- HfO2: monoclinic HfO2 with 2 N and 1 O added, structure e17d9c: PBEsol energy relative to the starting structure -0.91 eV